[DFT-r2SCAN] Sc3AlC3 (space group Pnma): calculated electronic band gap = 0.25 eV